Computed values

1. polar Pca2₁ Hf0.5Zr0.5O2 containing Y on 12.5% of cation sites together with compensating O-site vacancies on 3.12% of O sites, Hf14Zr14Y4O62 SQS (one configuration), (001) film strained biaxially by 0%, collective polarization reversal, o-t-o path: HSE06 on r2SCAN+rVV10 geometries (remark: not checked against measurements; the reversed state isn't stable) barrier to reach the tetragonal phase 24.9 meV per formula unit